DFT results

Calculations on scission of Al(CH<sub>3</sub>)<sub>2</sub>BrCl* into Al(CH<sub>3</sub>)BrCl* and CH<sub>3</sub>* on Al-terminated ZrAl<sub>3</sub> (110) in the D0₂₃ (ZrAl3-type) structure with harmonic transition-state theory on RPBE//rev-vdW-DF2 yield a base-10 logarithm of the forward reaction rate constant in s⁻¹ at 200 °C of -1.4, a base-10 logarithm of the forward reaction rate constant in s⁻¹ at 300 °C of 0.9, a base-10 logarithm of the forward reaction rate constant in s⁻¹ at 400 °C of 2.5 and a log10 of the reverse rate constant in s⁻¹ at 300 °C, per site at unit coverages of -2.2.
Calculations on the cleavage of N<sub>2</sub>O* into N<sub>2</sub>* and O* on the (111) face of iridium predosed with 2.5 Me-amd per square nanometre (1.61 nm² cell, Me-amd: N,N'-dimethylacetamidinate) with harmonic transition-state theory on rev-vdW-DF2 (remark: this method missed its lab check on clean surfaces' barriers) yield a base-10 logarithm of the forward reaction rate constant in s⁻¹ at 200 °C of 12.8, a base-10 logarithm of the forward reaction rate constant in s⁻¹ at 300 °C of 12.9, a base-10 logarithm of the forward reaction rate constant in s⁻¹ at 400 °C of 12.9, a log10 of the reverse rate constant in s⁻¹ at 300 °C, per site at unit coverages of -3.6 and a log10 γ (reaction probability per gas-phase collision with the surface, no blocking by the layer, 300 °C) of 0.0.
Calculations on the reaction CHCHCH* → CHCHC* + H* on Si-terminated Mo5Si3(110) with harmonic transition-state theory on optB88-vdW//rev-vdW-DF2 (remark: the same calculation in rev-vdW-DF2 missed its lab check on barriers; the barrier may be too low, as DFT didn't follow the whole path; the barrier may be far too high, as the path may not begin at the reactant's lowest pose) yield a base-10 logarithm of the forward reaction rate constant in s⁻¹ at 200 °C of 2.4, a base-10 logarithm of the forward reaction rate constant in s⁻¹ at 300 °C of 4.3, a base-10 logarithm of the forward reaction rate constant in s⁻¹ at 400 °C of 5.7 and a log10 of the reverse rate constant in s⁻¹ at 300 °C, per site at unit coverages of 5.1.
Calculations on the reaction Al(C2H5)2(Cp)* → Al(C2H5)(Cp)* + C2H5* on Al-terminated NiAl(100) with harmonic transition-state theory on optB88-vdW//rev-vdW-DF2 (remark: the same calculation in rev-vdW-DF2 missed its lab check on barriers; an adsorbate's ring lies on the surface, and has nearly left its metal) yield a base-10 logarithm of the forward reaction rate constant in s⁻¹ at 200 °C of 8.6, a base-10 logarithm of the forward reaction rate constant in s⁻¹ at 300 °C of 9.3, a base-10 logarithm of the forward reaction rate constant in s⁻¹ at 400 °C of 9.9 and a log10 of the reverse rate constant in s⁻¹ at 300 °C, per site at unit coverages of 5.3.
With harmonic transition-state theory on r²SCAN+rVV10//rev-vdW-DF2, we obtain for the reaction Rh(CH2CHCHCH2)(Cp)* → Rh(CH2CHCHCH2)* + (Cp)* on Rh(111) precovered with 1.9 (Cp) per nm² (in-plane cell area 1.57 nm²) (remark: the same calculation in rev-vdW-DF2 missed its lab check on clean surfaces' barriers; an adsorbate's ring lies on the surface, and has nearly left its metal; an adsorbed state may be short-lived; no saddle, as the path falls straight to the products; the slab's lower magnetic state isn't used; may be too fast, as any rise to the separated fragments isn't counted) a base-10 logarithm of the forward reaction rate constant in s⁻¹ at 200 °C of 13.0, a base-10 logarithm of the forward reaction rate constant in s⁻¹ at 300 °C of 13.1 and a base-10 logarithm of the forward reaction rate constant in s⁻¹ at 400 °C of 13.1.
With harmonic transition-state theory on optB88-vdW//rev-vdW-DF2, we obtain for detachment of acac from BH<sub>2</sub> in BH<sub>2</sub>OC(CH<sub>3</sub>)(CHC(CH<sub>3</sub>)(O))* on Mo(321), with both fragments remaining adsorbed (acac: acetylacetonate) (remark: the same calculation in rev-vdW-DF2 missed its lab check on barriers; a lower, chelated state may have been missed) a base-10 logarithm of the forward reaction rate constant in s⁻¹ at 200 °C of 8.4, a base-10 logarithm of the forward reaction rate constant in s⁻¹ at 300 °C of 9.2 and a base-10 logarithm of the forward reaction rate constant in s⁻¹ at 400 °C of 9.8.
Calculations on the reaction cyclo[C(CC)CCCHCH]* → CHCHC(CC)CC* on Al/Ru-terminated RuAl(110) with harmonic transition-state theory on rev-vdW-DF2 (remark: this method missed its lab check on barriers) yield a base-10 logarithm of the forward reaction rate constant in s⁻¹ at 200 °C of -1.4, a base-10 logarithm of the forward reaction rate constant in s⁻¹ at 300 °C of 1.2, a base-10 logarithm of the forward reaction rate constant in s⁻¹ at 400 °C of 3.0 and a base-10 logarithm of the reverse reaction rate constant in s⁻¹ at 300 °C of 6.7.
Calculations on the reaction TiCpCl3* → Ti(cyclo[CCHCHCHCH])Cl3* + H* on Al-terminated Al3Ti(110) precovered with 8.6 Cl per nm² (in-plane cell area 1.4 nm²) with harmonic transition-state theory on rev-vdW-DF2 (remark: this method missed its lab check on clean surfaces' barriers; the surface itself rearranges; an adsorbed state may be short-lived; the layer rearranges into a higher form than its reference, and a lower one may exist; may include a further rebuilding of the surface; the layer is metastable; may be too fast, as any rise to the separated fragments isn't counted) yield a base-10 logarithm of the forward reaction rate constant in s⁻¹ at 200 °C of -8.2, a base-10 logarithm of the forward reaction rate constant in s⁻¹ at 300 °C of -4.7 and a base-10 logarithm of the forward reaction rate constant in s⁻¹ at 400 °C of -2.1.
Calculations on the reaction Ru(C2H5)Cp(CO)2* → RuCp(CO)2* + C2H5* on Ru(0001) precovered with 5.0 O per nm² (in-plane cell area 1.59 nm²) with harmonic transition-state theory on optB88-vdW//rev-vdW-DF2 (remark: the same calculation in rev-vdW-DF2 missed its lab check on clean surfaces' barriers; the barrier may be too high, as the path starts above the reactants' lowest state; may be too fast, as any rise to the separated fragments isn't counted) yield a base-10 logarithm of the forward reaction rate constant in s⁻¹ at 200 °C of 4.5, a base-10 logarithm of the forward reaction rate constant in s⁻¹ at 300 °C of 5.9 and a base-10 logarithm of the forward reaction rate constant in s⁻¹ at 400 °C of 7.0.
With harmonic transition-state theory on RPBE//rev-vdW-DF2, we obtain for the reaction MoOCl4* → MoOCl3* + Cl* on Si-terminated tetragonal MoSi2(112) precovered with 5.6 I per nm² (1.24 nm² cell) (remark: the surface itself rearranges; the layer rearranges into a higher form than its reference, and a lower one may exist; the search may have missed a lower arrangement of the layer; may be too fast, as any rise to the separated fragments isn't counted; the reactant is unbound in this method, so this means little) a base-10 logarithm of the forward reaction rate constant in s⁻¹ at 200 °C of 12.0, a base-10 logarithm of the forward reaction rate constant in s⁻¹ at 300 °C of 12.2 and a base-10 logarithm of the forward reaction rate constant in s⁻¹ at 400 °C of 12.3.
Calculations on the reaction SiHCl3* → SiHCl2* + Cl* on Ni/Si-terminated NiSi(010) (axes b < a < c) with harmonic transition-state theory on optB88-vdW//rev-vdW-DF2 (remark: the same calculation in rev-vdW-DF2 missed its lab check on barriers) yield a base-10 logarithm of the forward reaction rate constant in s⁻¹ at 200 °C of 10.1, a base-10 logarithm of the forward reaction rate constant in s⁻¹ at 300 °C of 10.6, a base-10 logarithm of the forward reaction rate constant in s⁻¹ at 400 °C of 10.9, a log10 of the reverse rate constant in s⁻¹ at 300 °C, per site at unit coverages of 5.0 and a log10 of the reaction probability per incident gas molecule at 300 °C of 0.0.
With harmonic transition-state theory on rev-vdW-DF2, we obtain for the reaction Sc(MeCp)* → Sc(cyclo[C(CH2)CHCHCHCH])* + H* on Sc/Si-terminated ScSi(010) (axes c < a < b) (remark: this method missed its lab check on barriers; the barrier may be too low, as DFT didn't follow the whole path) a base-10 logarithm of the forward reaction rate constant in s⁻¹ at 200 °C of 8.8, a base-10 logarithm of the forward reaction rate constant in s⁻¹ at 300 °C of 9.4, a base-10 logarithm of the forward reaction rate constant in s⁻¹ at 400 °C of 9.9 and a log10 of the reverse rate constant in s⁻¹ at 300 °C, per site at unit coverages of 6.0.
Calculations on the reaction Ti(N(CH3)2)2Cl2* + H* → Ti(N(CH3)2)Cl2* + HN(CH3)2* on Al-terminated γ-TiAl(110) precovered with 6.6 H per nm² (in-plane cell area 1.37 nm²) with harmonic transition-state theory on optB88-vdW//rev-vdW-DF2 (remark: the same calculation in rev-vdW-DF2 missed its lab check on clean surfaces' barriers; the layer rearranges into a lower form than its reference; the layer has a lower arrangement that the search missed; the barrier may be too low, as DFT didn't follow the whole path; DFT didn't follow the whole path; may be too fast, as any rise to the separated fragments isn't counted) yield a common logarithm of the rate constant of the forward reaction in s⁻¹ per site, at 200 °C and unit coverages of -6.7, a common logarithm of the rate constant of the forward reaction in s⁻¹ per site, at 300 °C and unit coverages of -3.1 and a common logarithm of the rate constant of the forward reaction in s⁻¹ per site, at 400 °C and unit coverages of -0.6.
Calculations on the reaction CH3CHNCH3* → CH3CNCH3* + H* on Co/Si-terminated CoSi2(110) with harmonic transition-state theory on RPBE//rev-vdW-DF2 yield a base-10 logarithm of the forward reaction rate constant in s⁻¹ at 200 °C of 10.7, a base-10 logarithm of the forward reaction rate constant in s⁻¹ at 300 °C of 11.1, a base-10 logarithm of the forward reaction rate constant in s⁻¹ at 400 °C of 11.3, a log10 of the reverse rate constant in s⁻¹ at 300 °C, per site at unit coverages of 9.0 and a log10 of the reaction probability per incident gas molecule at 300 °C of -2.2.
Calculations on the reaction Ni(tmeda)Cl<sub>2</sub>* + AlI<sub>3</sub>* → Ni(tmeda)Cl* + AlClI<sub>3</sub>* on Al-terminated Ni<sub>2</sub>Al<sub>3</sub>(10-11) (tmeda: tetramethylethylenediamine) with harmonic transition-state theory on optB88-vdW//rev-vdW-DF2 (remark: the same calculation in rev-vdW-DF2 missed its lab check on barriers; further bonds break past the saddle) yield a common logarithm of the rate constant of the forward reaction in s⁻¹ per site, at 200 °C and unit coverages of 9.9, a common logarithm of the rate constant of the forward reaction in s⁻¹ per site, at 300 °C and unit coverages of 10.4 and a common logarithm of the rate constant of the forward reaction in s⁻¹ per site, at 400 °C and unit coverages of 10.8.
With harmonic transition-state theory on r²SCAN+rVV10//rev-vdW-DF2, we obtain for Si<sub>2</sub>H<sub>6</sub>* dissociation to SiH<sub>3</sub>SiH<sub>2</sub>* and H* on the Co/Si-terminated CoSi(100) surface at a preadsorbed Cl coverage of 8.5 nm⁻² (in-plane cell area 1.17 nm²) (remark: the same calculation in rev-vdW-DF2 missed its lab check on clean surfaces' barriers; the surface itself rearranges; it may split as it lands; the layer rearranges into a higher form than its reference, and a lower one may exist; the slab's lower magnetic state isn't used) a base-10 logarithm of the forward reaction rate constant in s⁻¹ at 200 °C of 1.3, a base-10 logarithm of the forward reaction rate constant in s⁻¹ at 300 °C of 3.0 and a base-10 logarithm of the forward reaction rate constant in s⁻¹ at 400 °C of 4.1.
Calculations on the reaction CHOH* → HCO* + H* on Hf/N-terminated HfN(100) with harmonic transition-state theory on r²SCAN+rVV10//rev-vdW-DF2 (remark: the same calculation in rev-vdW-DF2 missed its lab check on barriers) yield a base-10 logarithm of the forward reaction rate constant in s⁻¹ at 200 °C of 7.1, a base-10 logarithm of the forward reaction rate constant in s⁻¹ at 300 °C of 8.0, a base-10 logarithm of the forward reaction rate constant in s⁻¹ at 400 °C of 8.6 and a log10 of the reverse rate constant in s⁻¹ at 300 °C, per site at unit coverages of -6.3.
With harmonic transition-state theory on rev-vdW-DF2, we obtain for the reaction Ti(N(CH3)2)3(Cp)* → Ti(N(CH3)2)3* + (Cp)* on Si-terminated C54-TiSi2(111) precovered with 2.8 (Cp) per nm² (in-plane cell area 1.82 nm²) (remark: this method missed its lab check on clean surfaces' barriers; may be too fast, as any rise to the separated fragments isn't counted) a base-10 logarithm of the forward reaction rate constant in s⁻¹ at 200 °C of -18.1, a base-10 logarithm of the forward reaction rate constant in s⁻¹ at 300 °C of -13.0, a base-10 logarithm of the forward reaction rate constant in s⁻¹ at 400 °C of -9.4 and a log10 γ (reaction probability per gas-phase collision with the surface, no blocking by the layer, 300 °C) of -25.5.
With harmonic transition-state theory on optB88-vdW//rev-vdW-DF2, we obtain for Al(CH<sub>3</sub>)<sub>2</sub>Cl* + CuI* → Al(CH<sub>3</sub>)<sub>2</sub>ClI* + Cu* on Al/Cu-terminated η2-CuAl(001) (b < c < a setting) (remark: the same calculation in rev-vdW-DF2 missed its lab check on barriers; no saddle was found on the path; further bonds break past the saddle) a common logarithm of the rate constant of the forward reaction in s⁻¹ per site, at 200 °C and unit coverages of 5.0, a common logarithm of the rate constant of the forward reaction in s⁻¹ per site, at 300 °C and unit coverages of 6.7, a common logarithm of the rate constant of the forward reaction in s⁻¹ per site, at 400 °C and unit coverages of 7.9 and a log10 of the reverse rate constant in s⁻¹ at 300 °C, per site at unit coverages of 10.9.
With harmonic transition-state theory on optB88-vdW//rev-vdW-DF2, we obtain for the reaction H<sub>2</sub>* + Cl* → HCl* + H* on Si/Ti-terminated Ti<sub>5</sub>Si<sub>3</sub>(0001) (remark: the same calculation in rev-vdW-DF2 missed its lab check on barriers; the program warned about an electronic state; only an estimate, as no saddle converged) a common logarithm of the rate constant of the forward reaction in s⁻¹ per site, at 200 °C and unit coverages of -3.5, a common logarithm of the rate constant of the forward reaction in s⁻¹ per site, at 300 °C and unit coverages of -0.7, a common logarithm of the rate constant of the forward reaction in s⁻¹ per site, at 400 °C and unit coverages of 1.3 and a log10 of the reverse rate constant in s⁻¹ at 300 °C, per site at unit coverages of 10.9.
Calculations on Si(CH<sub>3</sub>)<sub>3</sub>(N(C(CH<sub>3</sub>)(NCH<sub>3</sub>))(CH<sub>3</sub>))* → Me-amd* + Si(CH<sub>3</sub>)<sub>3</sub>* on Ni(111) (Me-amd: N,N'-dimethylacetamidinate) with harmonic transition-state theory on rev-vdW-DF2 (remark: this method missed its lab check on barriers) yield a base-10 logarithm of the forward reaction rate constant in s⁻¹ at 200 °C of 3.6, a base-10 logarithm of the forward reaction rate constant in s⁻¹ at 300 °C of 5.3, a base-10 logarithm of the forward reaction rate constant in s⁻¹ at 400 °C of 6.4, a log10 of the reverse rate constant in s⁻¹ at 300 °C, per site at unit coverages of -2.4 and a log10 of the reaction probability per incident gas molecule at 300 °C of -3.6.
Calculations on the reaction RhCl(CO)2* → Rh(CO)2* + Cl* on Al/Rh-terminated RhAl(110) precovered with 3.0 CH3CH(CH2)CH3 per nm² (1.01 nm² cell) with harmonic transition-state theory on optB88-vdW//rev-vdW-DF2 (remark: the same calculation in rev-vdW-DF2 missed its lab check on clean surfaces' barriers; may be too fast, as any rise to the separated fragments isn't counted) yield a base-10 logarithm of the forward reaction rate constant in s⁻¹ at 200 °C of 13.0, a base-10 logarithm of the forward reaction rate constant in s⁻¹ at 300 °C of 13.1, a base-10 logarithm of the forward reaction rate constant in s⁻¹ at 400 °C of 13.1 and a log10 γ (reaction probability per gas-phase collision with the surface, no blocking by the layer, 300 °C) of 0.0.
With harmonic transition-state theory on RPBE//rev-vdW-DF2, we obtain for the reaction AlH2(hfac)* → AlH(hfac)* + H* on Al/Cu-terminated θ-CuAl2(101) (hfac: hexafluoroacetylacetonate) (remark: the barrier may be too low, as DFT didn't follow the whole path) a base-10 logarithm of the forward reaction rate constant in s⁻¹ at 200 °C of 9.0, a base-10 logarithm of the forward reaction rate constant in s⁻¹ at 300 °C of 9.8, a base-10 logarithm of the forward reaction rate constant in s⁻¹ at 400 °C of 10.3, a log10 of the reverse rate constant in s⁻¹ at 300 °C, per site at unit coverages of 6.1 and a log10 of the reaction probability per incident gas molecule at 300 °C of -7.1.
Calculations on the reaction Mo(NH)(PF3)4* → Mo(PF3)4* + NH* on Mo/N-terminated β-Mo2N(001) with harmonic transition-state theory on r²SCAN+rVV10//rev-vdW-DF2 (remark: the same calculation in rev-vdW-DF2 missed its lab check on barriers; a bond is so stretched that an adsorbate may be little more than its pieces; further bonds break past the saddle) yield a base-10 logarithm of the forward reaction rate constant in s⁻¹ at 200 °C of 8.1, a base-10 logarithm of the forward reaction rate constant in s⁻¹ at 300 °C of 9.0 and a base-10 logarithm of the forward reaction rate constant in s⁻¹ at 400 °C of 9.7.